Task: estimate the DFT (r2SCAN) result for Ca2Au5Zn5 (Pmmm, orthorhombic).
Answer: DOS at E_F 0.37 per eV per atom

Q: What does r²SCAN+rVV10 give for C4H5GdN2O7S (P21/c, monoclinic)?
A: The electron effective mass at 2° from the c axis is 25 m0.

Q: What does r²SCAN+rVV10 give for BiSb3Te6 (P21/m, monoclinic)?
A: The electron effective mass is 0.31 m0.

Task: estimate the r²SCAN+rVV10 result for CsNpTe2Cl (P21/m, monoclinic).
Answer: E above hull 116 meV per atom, energy of cohesion 3.95 eV atom⁻¹, ρ_calc 5.61 g/cm³ and SOC-corrected formation energy -1.535 eV atom⁻¹

Q: What does DFT (r2SCAN) give for RuIr5 (P4/mmm)?
A: The resistivity–mean free path product along the worst axis is 5.29 ×10⁻¹⁶ Ω m².

Task: estimate the r²SCAN+rVV10 result for USnTe (P4/nmm, tetragonal).
Answer: maximum spin moment within an atomic sphere 2.47 Bohr magnetons

Q: What does DFT (r2SCAN) give for Tl2Cu(CO3)2 (thallium copper carbonate) (P21/c, monoclinic)?
A: The magnetic moment is 0.00 μB per atom.

Q: What does DFT (r2SCAN) give for YbPdGe (Imm2)?
A: The per-atom electron population of the occupied Yb(5d) states is 1.9, the occupied Yb 5d band center relative to the Fermi level is -3.44 eV, the per-atom electron population of the occupied Yb(4f) states is 13.6, the occupied Yb 4f band center relative to the Fermi level is -0.47 eV, the per-atom electron population of the occupied Pd(4d) states is 9.2 and the occupied Pd 4d band center relative to the Fermi level is -3.37 eV.

Task: estimate the r²SCAN shifted to the HSE06 gap result for Na2SnO3 (C2/c).
Answer: refractive index at 589 nm normal to the ab plane 1.77, refractive index at 589 nm for light polarized along a 1.81 and index of refraction along b at a wavelength of 589 nm 1.81

Q: What does DFT (r2SCAN) give for Ag3Au2Ge (Imma, orthorhombic)?
A: The Ag–Ge nearest-neighbor distance is 2.49 Å, the Au–Ge nearest-neighbor distance is 2.69 Å and the Ag–Au nearest-neighbor distance is 2.85 Å.

Task: estimate the r²SCAN+U result for K2Co3ScF12 (C2/m, monoclinic).
Answer: heat of formation -2.89 eV atom⁻¹

Task: estimate the hybrid DFT (HSE06) result for CaY3Ti4O12 (P1).
Answer: largest absolute integrated magnetization in any Ti atomic sphere 0.66 Bohr magnetons

Q: What does r²SCAN+rVV10 give for Sn6SbTe3Se2 (C2/m)?
A: The resistivity–mean free path product along the worst axis is 31.7 ×10⁻¹⁶ Ω m².

Q: What does r²SCAN+rVV10 give for Na2TlSbBr6 (R3, rhombohedral)?
A: The conduction-band density-of-states effective mass is 6.8 m0, the effective conduction band density of states (300 K) is 4.5e+20 cm⁻³, the splitting between the lowest and second-lowest conduction bands is 0.00 eV, the hole effective mass m_p* is 0.88 m0, the hole density-of-states effective mass is 0.84 m0 and the N_V (300 K) is 1.9e+19 cm⁻³.

Task: estimate the r²SCAN+U result for Sr2MnO3F (P4/nmm, tetragonal).
Answer: elastic constant C11 221 GPa, elastic constant C12 84.2 GPa, elastic constant C13 64.4 GPa, elastic constant C33 186 GPa, elastic constant C44 44.3 GPa and elastic constant C66 83.1 GPa

Task: estimate the DFT (r2SCAN) result for Pd14InTe (P4/mmm).
Answer: avg. Bader vol. (Pd) 15.5 Å^3, avg. Bader vol. (In) 14.3 Å^3 and avg. Bader vol. (Te) 17.7 Å^3

Task: estimate the DFT (r2SCAN) result for Heusler Ru2MnGa (Fm-3m).
Answer: ruthenium 4d density of states at the Fermi energy per eV per ruthenium atom 0.63, manganese 3d density of states at the Fermi energy per eV per manganese atom 0.38, gallium 4s density of states at the Fermi energy per eV per gallium atom 0.006 and gallium 4p density of states at the Fermi energy per eV per gallium atom 0.043

Task: estimate the DFT (r2SCAN) result for Tl2ZrW3O12 (R-3m).
Answer: avg. Bader vol. (Tl) 34.0 Å^3, avg. Bader vol. (Zr) 10.1 Å^3, avg. Bader vol. (W) 8.5 Å^3 and avg. Bader vol. (O) 14.7 Å^3

Task: estimate the DFT (r2SCAN) result for Y2Al2Ge (Cmcm, orthorhombic).
Answer: resistivity–mean free path product along the worst axis 45.1 ×10⁻¹⁶ Ω m²

Q: What does DFT (r2SCAN) give for YGeSi (Cmcm, orthorhombic)?
A: The Si–Si nearest-neighbor distance is 2.36 Å, the Ge–Ge nearest-neighbor distance is 2.75 Å and the Y–Si nearest-neighbor distance is 2.94 Å.

Q: What does r²SCAN+rVV10 give for BiPCl (C2/m)?
A: The in-plane m_e* is 0.31 m0, the conduction-band density-of-states effective mass is 0.48 m0, the effective conduction band density of states (300 K) is 8.4e+18 cm⁻³, the splitting between the lowest and second-lowest conduction bands is 1.00 eV, the hole effective mass m_p* is 0.64 m0 and the effective hole mass in the layer plane is 0.49 m0.

Q: What does DFT (r2SCAN) give for BaAg3Ge (I4mm, tetragonal)?
A: The mean net atomic charge of Ba from Bader analysis is 1.31 e, the mean net atomic charge of Ag from Bader analysis is -0.31 e and the mean net atomic charge of Ge from Bader analysis is -0.37 e.

Q: What does DFT (r2SCAN) give for Pd7SnAs2 (I4/mmm, tetragonal)?
A: The elastic constant C11 is 200 GPa, the elastic constant C12 is 125 GPa, the elastic constant C13 is 139 GPa, the elastic constant C33 is 188 GPa, the elastic constant C44 is 58.8 GPa and the elastic constant C66 is 5.8 GPa.

Task: estimate the DFT (r2SCAN) result for Sc5TiAl4 (P4/mmm).
Answer: elastic constant C11 107 GPa, elastic constant C12 60.3 GPa, elastic constant C13 72.9 GPa, elastic constant C33 98.0 GPa, elastic constant C44 92.7 GPa and elastic constant C66 78.3 GPa